The (100) surface plane of ordered Ba0.5Ca0.5Te2 (P4/nbm) (t_film = 6.9 Å) was studied in GW (G0W0@PBEsol), where its calculated smallest direct gap equals 2.891 eV. Within LDA, the Vac_Zn× defect in ordered Cd0.75Zn0.25Se0.75Te0.25 (Pmm2) (calculated in a cell of 32 atoms) is found to have a calculated widest gap near the Fermi level of 0.465 eV and a calculated gap between filled and empty levels of 0.000 eV. Within v2-sregTM, La3GeSe2 (C2/m) is found to have a density of states within about 0.4 eV of the Fermi level of 0.365 states/eV per atom. The (101) surface plane of VO2(R) (t_film = 4.8 Å) was studied in HSE03, where its net moment equals 0.33 μB/atom. Within HISS, the Ge_Si defect (6-fold site) in Ni12Hf2Si7 (P-3) (substitution level 1/14) is found to have a density of states within about 0.4 eV of the Fermi level of 0.329 states/eV per atom. Within r2SCAN, the In_Sn defect in SnHgCuAgS4 (I-4) (substitution level 1/4) is found to have a lattice constant a of 5.721 Å, a lattice constant c of 11.20 Å, a mean distance from the doped site to its 4 nearest neighbours of 2.475 Å and a change in volume per atom of -0.083 %. Within r2SCAN+SOC, the (010) surface plane of Sn2Pd4Ca3 (C2/m) (t_film = 4.5 Å) (remark: doubtful) is found to have a density of states within about 0.2 eV of the Fermi level of 0.374 states/eV per atom. Within PBEsol, the (110) surface plane of GaLiK2As2 (Cmce) (t_film = 9.6 Å) is found to have an ionization energy of 3.33 eV.